HSE06 gives the (100) facet of Ba2Cu2O3 (space group C2/m) (d_slab = 6.5 Å) a conduction band minimum below the vacuum level of 1.28 eV.